Simulation summary

Crystal & Case & Method & Remark & Result \\
\hline
reaction of adsorbed Cp with adsorbed atomic O to form adsorbed cyclo[CCHCHCHCH] and adsorbed OH on Rh(111) & - & rev-vdW-DF2 & this method missed its lab check & activation barrier with respect to the separately adsorbed reactants 1.73 eV \\
gaseous AsF2Cl & name: chlorodifluoroarsine & CCSD(T)//ωB97X-D3(BJ) & - & VIE 11.86 eV \\
amorphous InGaZnO4 (cooled at 270 K/ps) & O atom (bonded to 1 In, 2 Ga and 1 Zn at 1.88 to 2.34 Å), defect-free, quenched sample 5 & r²SCAN with semicore states & such values missed their lab check; a learned potential made the glass & ¹⁷O quadrupolar coupling constant C_Q -3.02 MHz \\
wurtzite-structure AlN containing 16.7 at.% boron and 16.7 at.% lutetium relative to total cations & zero stress, one Al32B8Lu8N48 special quasirandom structure (SQS) & HSE06 & not checked against measurements & a lattice parameter 3.163 Å; unit-cell parameter c 4.918 Å \\